Simulation summary

| Formula | Symmetry | Theory | Remark | Energy of mixing from Ca3PdGa3Sn2 and Ca3CuGa3Sn2 in the P-62m structure [meV/atom] |
|---|---|---|---|---|
| Ca$_{6}$CuPdGa$_{6}$Sn$_{4}$ | P$\bar{6}$2m | optB88-vdW | doubtful: it includes the strain energy of another functional's geometry | -3.169 |